Calculated properties

[DFT-HSE06] α-alumina (space group R-3c), gallium on the aluminum site complexed with yttrium on the aluminum site, ground-state configuration in each charge state (remark: the supercell may bias an open shell's anisotropy; its two charges lie on unlike sites or axes; not checked against measurements): defect level E(+1/0) − E_v, hydrostatic strain with ΔV/V₀ = -1.5% = 0.468 eV, defect level E(+1/0) − E_v, hydrostatic strain with ΔV/V₀ = +1.5% = 0.507 eV, defect level E(+1/0) − E_v, (001) biaxial strain of -2% = 0.460 eV, defect level E(+1/0) − E_v, (001) biaxial strain of +2% = 0.372 eV, ε(+1/0) − E_VBM for the lowest-energy orientation under [100] uniaxial stress at -1% strain = 0.500 eV, ε(+1/0) − E_VBM for the lowest-energy orientation under [100] uniaxial stress at +1% strain = 0.481 eV
[harmonic transition-state theory on optB88-vdW//rev-vdW-DF2] reaction MoHCp2* → MoH(Cp)* + (Cp)* on Mo/Si-terminated tetragonal MoSi2(110) (remark: the same calculation in rev-vdW-DF2 missed its lab check on barriers): log10 k_fwd (s⁻¹) at 200 °C = 8.1, log10 k_fwd (s⁻¹) at 300 °C = 8.9, log10 k_fwd (s⁻¹) at 400 °C = 9.6, log10 of the reverse rate coefficient in s⁻¹ per surface site at 300 °C, for unit coverages of the reacting species = 4.7
[RPBE//rev-vdW-DF2] reaction Ir(CH2CHCHCH2)(Cp)* → Ir(CH2CHCHCH2)* + (Cp)* on Ir(111) precovered with 7.4 O per nm², slab area 1.61 × 10⁻¹⁴ cm² per cell (remark: any barrier to entering the layer is left out; DFT didn't follow the whole path): energy of the activated complex relative to the reactant in the gas phase = 1.93 eV
[DFT-r2SCAN] •Ga≡N3 defect near the interface of SiO2 on polar-face Al0.25Ga0.75N, 0.6 Å into the Al0.25Ga0.75N from interface 1, the metal face, (0001), of Al0.25Ga0.75N against SiO2, total charge 0, reaction: Ga• + H2O → Ga-OH + H (remark: one path at one site in one model; the released atom ends up bonded, not free; more than one step, with one saddle converged; not checked against measurements): forward activation energy = 1.62 eV
[r2SCAN on HSE06 geometries] beta-gallium oxide, lithium on the gallium site complexed with silicon on the gallium site, charge 0, spin 1/2, on the Ga site with 4 O at a mean 1.84 Å and the Ga site with 4 O at a mean 1.84 Å, about C1 symmetry, nucleus: Ga with 6 O at 1.93 to 2.08 Å, 2.01 Å from the atom with the most spin: C_Q(⁶⁹Ga) = 10.3 MHz, spin density integrated over the atom's Voronoi cell = -0.007 electrons
[r2SCAN+rVV10] α-cristobalite SiO2(101) with 4.9 single Si-OH groups per nm², reaction Co(CO)3(NO) → Co(CO)2(NO)* + CO (neutral ligand's displacement), slab model with a 1.63 nm² lateral cell (remark: not checked against measurements): E_a from the adsorbed state = 1.40 eV, transition state energy with respect to the isolated reactants = 0.88 eV, energy barrier of the reverse surface reaction, from adsorbed products = 0.22 eV, energetic span δE, max(E_j − E_i) with state j after state i, desorption included = 1.40 eV
[ωB97M-V with measured sublimation enthalpies] the reaction Rh(MeCp)(chd)(g) + 12 HCOOH(g) → Rh(s) + C6H6(g) + 18 CO(g) + 21/2 H2(g) + 6 H2O(g), chd: 1,3-cyclohexadiene (remark: this method missed its lab check): heat of reaction at 298 K (ΔH) = 10.70 eV
[r2SCAN+rVV10] amorphous SiO_x (x = 1.5) in a supercell of composition Si44O66, one NH3 molecule, at one cell's bottleneck, in a ring of 10 Si and 4 O atoms, centred 1.7 Å from the nearest atom of the undisturbed glass, closest contact H to O 1.98 Å (remark: the glass is a bond-switching model; for the intact gas, which may also react with the glass; a lower path may be missing): length of the activated jump = 2.5 Å, largest net atomic displacement in the glass network on barrier crossing = 0.8 Å, diffusion barrier of that individual hop from its less stable site, with coarser settings = 0.02 eV, single-hop migration barrier from the deeper site (coarser settings) = 1.23 eV
[PBEsol on r2SCAN+rVV10 geometries] Ruddlesden-Popper Sr4Zr3O10, (001) film at +2% biaxial strain, space group P21/c, the ideal Ruddlesden-Popper cell's axes a ≤ b (remark: not checked against measurements; the Ruddlesden-Popper cell can't hold tilts that may lower it): mean Born dynamical charge of strontium in the a direction = 2.44 e, bb component of the Born effective charge tensor averaged over Sr sites = 2.44 e, site-averaged BEC of Sr along c = 2.56 e, mean Born dynamical charge of zirconium in the a direction = 5.80 e, bb component of the Born effective charge tensor averaged over Zr sites = 5.80 e, site-averaged BEC of Zr along c = 5.60 e
[DFT-r2SCAN] amorphous In-Zn mixed oxide with a molar In-to-Zn ratio of 1:3, O atom (bonded to 1 In and 3 Zn; 3.52 Å from the defect) at an O vacancy with one H 4.1 Å away (charge -1; as H on metal; the missing O was bonded to 1 In and 3 Zn; the metals nearest to the vacant site are In at 1.4 Å, Zn at 1.8 Å, Zn at 2.1 Å, Zn at 2.7 Å and Zn at 3.3 Å) (remark: not checked against measurements; a learned potential made the glass; it may ionize in a larger cell; metals trap two of the electrons, and in HSE06 such forms are almost never as stable as charge +1; without the cell's charged background, about 0.2 eV higher per unit of positive charge; with the core hole its sign may differ): O 1s binding energy shift without final-state effects, relative to the O average in the defect-free film = -0.23 eV, initial-state contribution to the O 1s binding energy shift, referenced to the same atom with no defect present = -0.14 eV
[HSE06 ΔSCF on r2SCAN+rVV10 geometries] OH-terminated m-ZrO2(-111) (4.5 bridging OH nm⁻²), C atom (bonded to H, C and 2 Co) of intact adsorbed dicobalt hexacarbonyl tert-butylacetylene, adsorbed at a surface density of 0.75 × 10¹⁴ per cm² (remark: its lab check passed, but had no case like this; at best metastable, as a reacted form is lower; less sure, as electrons probably drifted into a level that the hole pulls down): C 1s binding energy (referenced to the vacuum level of the adsorbate-free surface, calibrated to one measured line) = 289.29 eV
[harmonic transition-state theory on r2SCAN+rVV10//rev-vdW-DF2] AlH(CH3)2* dissociation to AlH(CH3)* + CH3* on Ir-precovered IrAl(110) (Al/Ir termination, 15.6 Ir adatoms nm⁻²), slab area 1.02 × 10⁻¹⁴ cm² per cell (remark: the same calculation in rev-vdW-DF2 missed its lab check on clean surfaces' barriers; a bond is so stretched that an adsorbate may be little more than its pieces; an adsorbed state may be short-lived; further bonds break past the saddle): log10 of the reverse rate coefficient in s⁻¹ per surface site at 300 °C, for unit coverages of the reacting species = 2.7
[r2SCAN+rVV10//rev-vdW-DF2] H(ads) on RuAl(100) (Al termination, PF3 precoverage 1.9 nm⁻²), slab area 1.07 × 10⁻¹⁴ cm² per cell (remark: the same calculation in rev-vdW-DF2 missed its lab check on clean surfaces): formation energy referenced to gas-phase H2 = -0.46 eV, weakening of adsorption relative to the clean surface (positive if weaker) = -0.36 eV
[HSE06-D3(BJ)//r2SCAN+rVV10] BaF2(111), reaction Ba* + 2 F* + 2 H2(g) → Ba vacancy + BaH2(g) + 2 HF(g) at a top Ba atom (originally bonded to 7 F), 1.48 nm² cell (remark: r2SCAN+rVV10 missed its lab check on which materials etch): energy of the overall reaction per atom removed = 10.40 eV
[TASK] C on Si's site near the interface of nitrided SiO2 on the polar faces of 4H-SiC, 0.9 Å into the amorphous SiO2 from interface 2, the C face, (000-1), of 4H-SiC against nitrided SiO2, at a site bonded to 1 C + 3 O (remark: one site in one model; includes a wider rearrangement of the stack; its depth differs with its charge; the same calculation in HSE06 missed its lab check): effective correlation energy U_eff at charge state 0 = 5.94 eV, effective correlation energy U_eff at charge state -1 = -3.04 eV
[r2SCAN on HSE06 geometries] wurtzite aluminum nitride (space group P63mc), cobalt on the aluminum site, charge -2, spin 1, about C1 symmetry, nucleus: Co with 4 N at 2.06 to 2.14 Å, part of the defect and with the most spin: spin density integrated over the atom's Voronoi cell = 1.900 electrons
[HSE06 on r2SCAN geometries (VASP)] SiC (silicon carbide) (space group P63mc), interstitial Li atom at the (4,4) 4SSF on (0001), 4H, Zhdanov sequence towards the Si face, q = +1 (remark: not checked against measurements; uncertain by about 0.01 eV from the potential step across the fault): E_seg to the most favorable site near the polar fault's center, referenced to the side where the guest is lower in energy (negative = binding) = 0.065 eV
[DFT-HSE06] wurtzite CdS (space group P63mc), vanadium (V, which isn't a vacancy) on Cd's site (remark: this method missed its lab check on levels): luminescence band width at 300 K for capture of a hole by the defect with charge 0 = 0.41 eV
[DD-PBE0 on HSE06 geometries] c-boron nitride, beryllium on the boron site complexed with a vacant nitrogen site, S = 1/2 center, net charge +1, symmetry ~C3v: summed spin population Σρ(B) = 0.69 electrons, summed spin population Σρ(Be) = 0.12 electrons, summed spin population Σρ(N) = 0.19 electrons
[r2SCAN+rVV10] a single Sn adatom at a close-packed step of Nb(110) (remark: the program warned about an electronic state; the slab's magnetism may be an artefact): adatom energy at the step bottom relative to the terrace = -1.144 eV
[r2SCAN on r2SCAN+rVV10 geometries] t-HfO2 (110) slab in vacuum (P42/nmc, 6 cation layers), orientation given for a 3.6 × 3.6 × 5.2 Å bulk cell, each surface carrying 1 adsorbed NH3 per 26 Å² (remark: not checked against measurements; it may have no barrier to the lower form; the bare film was held to its symmetry; only metastable): ΔE per adsorbed NH3 with respect to the clean film (negative when adsorption is favored) = -1.194 eV
[ωB97M-V//ωB97X-D3(BJ)] formation of Cl⁻ and neutral WOCl3(py) by DEA to WOCl4(py) in the gas phase, py: pyridine (remark: not checked against measurements): thermochemical threshold E_th(0 K) = -1.30 eV
[r2SCAN molecular dynamics] bare bixbyite Y2O3(111), recoil ejection of O from the surface, outermost O atom with 3 O-Y bonds to the surface, 10.19 eV recoil along the outward surface normal, 1.94 nm² cell, 0 K, single trajectory: PE gain (t = 55.73 fs) = 8.49 eV, PE gain (t = 69.08 fs) = 8.59 eV
[TASK] near-interfacial V_Si center in a HfO2-on-Si(001) stack, 1.7 Å into the silicon beneath its HfO2-covered top (001) surface (interface 1), position bonded to 4 Si (remark: one site in one model; the defect moves or rebonds away from this site; includes a wider rearrangement of the stack; not converged with the cell's size; the same calculation in HSE06 missed its lab check): effective correlation energy U_eff at charge state +1 = 0.52 eV, effective correlation energy U_eff at charge state 0 = 1.27 eV
[DFT-r2SCAN] amorphous In-Ga-Zn-O (In:Ga:Zn = 1:4:1), Ga atom (bonded to 4 O; 3.50 Å from the defect) at an O vacancy (charge +2; the missing O was bonded to 1 Ga and 2 Zn; nearest metals Ga at 2.2 Å, Zn at 2.4 Å, Zn at 2.6 Å, Ga at 3.2 Å and Ga at 3.5 Å) (remark: such values missed their lab check; a learned potential made the glass; includes a lasting rearrangement of the glass): NQCC C_Q for Ga-71 = 10.6 MHz, quadrupolar asymmetry = 0.88
[HSE06 (relaxed in HSE06)] H interstitial in amorphous In-Sn-Zn-O (In:Sn:Zn = 3:1:2), average over samples, Fermi energy at the conduction band bottom, with respect to ½H2 (remark: a learned potential made the glass; the activation energy is too high, to judge by measurements on In-Ga-Zn oxides): sum of the lowest formation energy and the long-range migration barrier, charge +1 = -0.12 eV
[HSE06 ΔSCF on r2SCAN geometries] amorphous InGaZnO4 quenched at 3 K/ps, Zn atom (with a share of the trapped electrons; neighbours O at 2.06 and 2.08 Å; nearest metal Zn at 2.53 Å; 1.34 Å from the defect) at an O vacancy with one H 3.4 Å away (charge -1; as H on metal; the missing O was bonded to 2 Ga and 2 Zn; the metals nearest to the vacant site are Zn at 1.3 Å, Zn at 1.6 Å, Ga at 2.3 Å, In at 2.8 Å and Ga at 3.2 Å) (remark: not checked against measurements; a learned potential made the glass; it may ionize in a larger cell; metals trap two of the electrons, and in HSE06 such forms are almost never as stable as charge +1; without the cell's charged background, about 0.2 eV higher per unit of positive charge): zinc 2p core-level binding energy minus its mean value in the film without defects = -0.07 eV
[DFT-r2SCAN] amorphous In-Zn mixed oxide with a molar In-to-Zn ratio of 5:1, O atom (bonded to 3 In and 1 Zn; 3.86 Å from the defect) at interstitial H (charge +1; as a hydroxyl; nearest metals Zn at 2.5 Å, In at 2.6 Å, In at 2.6 Å, In at 3.0 Å and Zn at 3.2 Å) (remark: not checked against measurements; a learned potential made the glass; without the cell's charged background, about 0.2 eV higher per unit of positive charge; with the core hole its sign may differ): O 1s binding energy shift without final-state effects, relative to the O average in the defect-free film = -0.06 eV, initial-state contribution to the O 1s binding energy shift, referenced to the same atom with no defect present = 0.11 eV
[DFT-r2SCAN] intermetallic Mo3Al (space group Pm-3n), Cr3Si-type, uniaxial tension along [111], other stress components relaxed: separation of the molybdenum–aluminum neighbours most extended by the load at 0% applied tensile strain = 2.765 Å, separation of the molybdenum–aluminum neighbours most extended by the load at 1% applied tensile strain = 2.777 Å, separation of the molybdenum–aluminum neighbours most extended by the load at 2.5% applied tensile strain = 2.795 Å, separation of the molybdenum–aluminum neighbours most extended by the load at 5% applied tensile strain = 2.827 Å, separation of the molybdenum–aluminum neighbours most extended by the load at 7.5% applied tensile strain = 2.861 Å, separation of the molybdenum–aluminum neighbours most extended by the load at 10% applied tensile strain = 2.895 Å
[ωB97M-V//ωB97X-D3(BJ)] abstraction reaction Ta(CH3)3Cl2 + OH → Ta(CH2)(CH3)2Cl2 + H2O in the gas phase: quantum tunnelling correction factor at 100 °C from the Eckart model for the highest transition state = 1, quantum tunnelling correction factor at 200 °C from the Eckart model for the highest transition state = 1, quantum tunnelling correction factor at 300 °C from the Eckart model for the highest transition state = 1, quantum tunnelling correction factor at 400 °C from the Eckart model for the highest transition state = 1
[HSE06 (relaxed in HSE06)] V_O in amorphous Sn-Zn-O (Sn:Zn = 1:2 at. ratio), site mean, E_F set to the CBM, μ = ½E(O2) (remark: a learned potential made the glass; not checked against measurements): formation energy in charge state +2 = 3.28 eV
[r2SCAN+rVV10 on rev-vdW-DF2 geometries] bare Ti(0001), ordered monolayer of the amine C18H39N (R-NH2 → RNH2*, R = octadecyl), 4.49 molecules per nm², 1 per cell (remark: not checked against measurements; r2SCAN+rVV10's magnetism here may be an artefact; without spin, though the layer may be magnetic): ΔE_rxn per molecule (vs uncoated surface + gas, negative if favourable) = -2.71 eV